Formula, Method, Remark, Result
P2/c LuTaO4(11-1) on Pnnm CaBr2(100), r2SCAN+rVV10 with HSE06 band edges, -, valence band offset (LuTaO4 relative to CaBr2) -1.08 eV; conduction band offset (LuTaO4 relative to CaBr2) -1.26 eV
"LaAlO3(11-20) (R-3c) on top of CdZnTe2(100) (P-4m2) [zincblende (110)], coincidence cell 2", r2SCAN+rVV10 with HSE06 band edges, -, valence band offset (LaAlO3 relative to CdZnTe2) -2.89 eV; conduction band offset (LaAlO3 relative to CdZnTe2) 0.824 eV
Fm-3m PrN(100) on F-43m ZnTe(110), r2SCAN+rVV10 with HSE06 band edges, 4f levels left out, valence band offset (PrN relative to ZnTe) 0.0873 eV; conduction band offset (PrN relative to ZnTe) -1.53 eV
OsP2(101) (Pnnm) on top of Si(100) (Fd-3m), r2SCAN+rVV10 with HSE06 band edges, -, valence band offset (OsP2 relative to Si) -0.442 eV; conduction band offset (OsP2 relative to Si) -0.181 eV
I-42d AgAlTe2(110) on P4mm BaTiO3(210), r2SCAN+rVV10 with HSE06 band edges, -, valence band offset (AgAlTe2 relative to BaTiO3) 2.63 eV; conduction band offset (AgAlTe2 relative to BaTiO3) 1.31 eV
HfO2(110) (Fm-3m) on top of ZnGa2S4(100) (I-4), r2SCAN+rVV10 with HSE06 band edges, -, valence band offset (HfO2 relative to ZnGa2S4) 0.776 eV; conduction band offset (HfO2 relative to ZnGa2S4) 2.64 eV
GaSb(110) (F-43m) on top of Au2O3(010) (Fdd2), r2SCAN+rVV10 with HSE06 band edges, -, valence band offset (GaSb relative to Au2O3) 1.13 eV; conduction band offset (GaSb relative to Au2O3) -0.756 eV
MgMoN2(0001) (P6_3/mmc) on top of BiNbO4(010) (Pnna), r2SCAN+rVV10 with HSE06 band edges, -, valence band offset (MgMoN2 relative to BiNbO4) 3.81 eV; conduction band offset (MgMoN2 relative to BiNbO4) 0.952 eV
CaNb2O4(100) (Pbcm) on top of BaTiO3(100) (P4mm), r2SCAN+rVV10 with HSE06 band edges, -, valence band offset (CaNb2O4 relative to BaTiO3) 2.78 eV; conduction band offset (CaNb2O4 relative to BaTiO3) 1.59 eV
C2/m MgV2O6(001) on C2/c BiVO4(110), r2SCAN+rVV10 with HSE06 band edges, -, valence band offset (MgV2O6 relative to BiVO4) -0.274 eV; conduction band offset (MgV2O6 relative to BiVO4) 0.568 eV
NaHF2(01-12) (R-3m) on top of WSe2(0001) (P6_3/mmc), r2SCAN+rVV10 with HSE06 band edges, -, valence band offset (NaHF2 relative to WSe2) -4.78 eV; conduction band offset (NaHF2 relative to WSe2) 3.22 eV
CaCrO4(100) (I4_1/amd) on top of InSe(0001) (R3m), r2SCAN+rVV10 with HSE06 band edges, -, valence band offset (CaCrO4 relative to InSe) -3.00 eV; conduction band offset (CaCrO4 relative to InSe) -0.565 eV
Cu2CdSiSe4(010) (Pmn2_1) on top of CuGaSe2(101) (I-42d), r2SCAN+rVV10 with HSE06 band edges, -, valence band offset (Cu2CdSiSe4 relative to CuGaSe2) -0.354 eV; conduction band offset (Cu2CdSiSe4 relative to CuGaSe2) -0.144 eV
F-43m AlAs(110) on Pbcm CaNb2O4(100), r2SCAN+rVV10 with HSE06 band edges, -, valence band offset (AlAs relative to CaNb2O4) -1.02 eV; conduction band offset (AlAs relative to CaNb2O4) -1.14 eV
InP(110) (F-43m) on top of B6As(10-11) (R-3m), r2SCAN+rVV10 with HSE06 band edges, -, valence band offset (InP relative to B6As) 0.646 eV; conduction band offset (InP relative to B6As) -1.36 eV
Ca2Pt3O8(0001) (R-3m) on top of ZnO(10-10) (P6_3mc), r2SCAN+rVV10 with HSE06 band edges, -, valence band offset (Ca2Pt3O8 relative to ZnO) 0.176 eV; conduction band offset (Ca2Pt3O8 relative to ZnO) 0.616 eV